Mo6BaO12 (space group No. 148)
functional: r2SCAN
density: 6.31 g/cm³
energy above competing phases: 48 meV/atom
cohesive energy: 5.84 eV/atom

Al2MnSb2Te (space group No. 156), wavelength: 248
functional: HSE06 with independent particles, at long wavelengths
long-wave refractive index by independent particles on HSE06's bands: 2.87
long-wave birefringence by independent particles on HSE06's bands: 0.012

ErNbRu2 (space group Fm-3m)
functional: r2SCAN
formation energy: -0.43 eV/atom

NaSmW2O8 (space group I-4)
functional: r²SCAN+rVV10
density: 7.21 g/cm³
energy above competing phases: -38 meV/atom